Formula & Space group & Functional & Result \\
\hline
monoclinic AlBiBaO4 & P21/m & HSE06 & electronic part of the relative permittivity (εel) 3.41; index of refraction 1.85; refractive index anisotropy (Δn) 0.027; sub-bandgap reflectance 0.088; electronic polarizability 13.0 Å³ per formula unit \\
monoclinic FeBaF5 & P21/c & r²SCAN+U and HSE06 & electronic part of the relative permittivity (εel) 2.35; ionic permittivity 5.88; index of refraction 1.53; refractive index anisotropy (Δn) 0.042; sub-bandgap reflectance 0.044; electronic polarizability 7.94 Å³ per formula unit \\
orthorhombic CuYBaTe2S & Cmcm & HSE06 & electronic part of the relative permittivity (εel) 7.30; index of refraction 2.70; refractive index anisotropy (Δn) 0.086; sub-bandgap reflectance 0.211; electronic polarizability 26.8 Å³ per formula unit \\
orthorhombic SnZnMg2F8 & Cmmm & r2SCAN & electronic part of the relative permittivity (εel) 2.53; ionic permittivity 10.6; index of refraction 1.59; refractive index anisotropy (Δn) 0.069; sub-bandgap reflectance 0.052; electronic polarizability 12.5 Å³ per formula unit \\